DFT results

In<sub>2</sub>ZrSe<sub>3</sub> (indium zirconium selenide) [P2<sub>1</sub>/m] / HLE16 (remark: doubtful: the gap is so narrow that the bands may be crossed or inverted) / calculated lowest direct bandgap 0.114 eV
Cd<sub>6</sub>S<sub>5</sub>Se [R3m], P = 2 GPa / hybrid DFT (HSE06) / calculated lowest direct bandgap 1.820 eV
Mg<sub>2</sub>Ti<sub>2</sub>Ir<sub>2</sub>InAl [P-4m2], biaxially strained by +1% in the (001) plane, cell otherwise fixed / HSEsol / calculated lowest direct bandgap 1.511 eV / median energy of optical transitions 3.164 eV
C6N6O3 [P21/c], at 2 GPa / DFT (PBEsol) / calculated lowest direct bandgap 3.588 eV
Hg<sub>2</sub>Cd<sub>3</sub>S<sub>3</sub>Se<sub>2</sub> [R3m] / DFT (PBEsol) (remark: doubtful: the gap is so narrow that the bands may be crossed or inverted) / calculated lowest direct bandgap 0.102 eV
C28H12F4N4O2S2 [P-1], at 2 GPa / SCAN0 / calculated lowest direct bandgap 1.549 eV
RbNa2Bi [Pmmn] / DFT (r2SCAN) / calculated lowest direct bandgap 0.274 eV
Mg6Zn3HgS2Te8 [Cm], +2% biaxial strain in the (100) plane, other dimensions held / PBEsol+D3 / calculated lowest direct bandgap 1.050 eV